Simulation summary

WFePt4 (P4/mmm)
functional: r²SCAN
mean Bader basin volume V$_{Bader}$ of W: 12.8 Å³
mean Bader basin volume V$_{Bader}$ of Fe: 9.6 Å³
mean Bader basin volume V$_{Bader}$ of Pt: 16.7 Å³